Simulation summary

InGaZnO4 in the amorphous state, O atom (bonded to 2 Ga and 1 Zn; 3.89 Å from the defect) at interstitial H (charge -1; as H on metal; nearest metals Zn at 1.6 Å, Zn at 1.7 Å, Zn at 3.0 Å, Ga at 3.1 Å and Zn at 3.2 Å) by HSE06 on r2SCAN geometries (remark: such values missed their lab check; a learned potential made the glass; usually not the lowest form at this charge) → quadrupole coupling C_Q of ¹⁷O 4.82 MHz